Cu2CdO4 (I41/amd) / SevenNet-0 (machine-learned potential) / frequency of the lowest Γ-point optical mode (negative values denote imaginary frequencies) 46.67 cm⁻¹
CuSnO2 (P4mm), -1.5% uniaxial strain along [100] / DFT (LDA) (remark: doubtful) / strain energy per atom 1.690 meV/atom
CdI2, nanosheet / PBE0@PBE / calculated lowest direct band-gap energy E_dir 4.312 eV
InGa3Al4N8 (Cm) / DFT-PBEsol / formation energy -1.0 eV per atom
SnSi3O8 (P3) / RPBE / electron effective mass m* 1.05 m₀
3R-TaS2 (R3m), started as R3m (form 1) / PBE+D3(BJ) / product of resistivity and electron mean free path in the ab plane 10.96 10⁻¹⁶ Ω m² / ρλ product along [001] 345.6 10⁻¹⁶ Ω m² / relative energy vs. the 2H polytype 3.80 meV/atom
MnNiO2 (I41/amd) / AM05 / total magnetic moment per atom 1.5 μB per atom
ZrTi3O8 (P2/m) / hybrid DFT (HSE06) / calculated electronic band gap 3.5 eV
rhombohedral double perovskite Ba2BiTaO6, -1% biaxial strain in the (0001) plane / DFT (r2SCAN) / electron effective mass m* 0.50 m₀
ZrHf3O8 (Pmm2) / hybrid DFT (HSE06) / calculated lowest direct band-gap energy E_dir 6.137 eV
hexagonal La2O3 (P-3m1), +2% uniaxial strain along [0001], other dimensions held / DFT (LDA) / calculated electronic band gap 3.7 eV; vs lab value: unstrained La2O3 (P-3m1): band gap = 5.4 eV
CsTlCl3 (Fm-3m), -1% uniaxial strain along [110] / DFT (LDA) / calculated electronic band gap 0.9 eV; vs lab value: unstrained CsTlCl3 (double perovskite): band gap = 2.5 eV (indirect)